amorphous In-Ga-Zn oxide (In:Ga:Zn = 1:3:2), random O atom, defect-free by r2SCAN with a full core hole (remark: such values missed their lab check; a learned potential made the glass) => photon energy at which the O K-edge cross-section first reaches 0.25 Mb, averaged over the 4 sites bonded to 1 Ga and 2 Zn (1 eV broadening, calibrated to the measured ZnO peak) 532.18 eV, photon energy at which the O K-edge cross-section first reaches 0.25 Mb, averaged over the 3 sites bonded to 1 Ga and 3 Zn (1 eV broadening, calibrated to the measured ZnO peak) 532.50 eV, photon energy at which the O K-edge cross-section first reaches 0.25 Mb, averaged over the 4 sites bonded to 2 In and 1 Ga (1 eV broadening, calibrated to the measured ZnO peak) 531.58 eV, photon energy at which the O K-edge cross-section first reaches 0.25 Mb, averaged over the 7 sites bonded to 1 In and 2 Ga (1 eV broadening, calibrated to the measured ZnO peak) 532.37 eV, photon energy at which the O K-edge absorption cross-section rises to 0.25 Mb (mean of the 5 sites where the absorber is bonded to 1 In, 1 Ga and 1 Zn, 1 eV broadening, calibrated on the experimental ZnO peak) 531.95 eV, photon energy at which the O K-edge cross-section first reaches 0.25 Mb, averaged over the 3 sites bonded to 1 In and 3 Zn (1 eV broadening, calibrated to the measured ZnO peak) 531.93 eV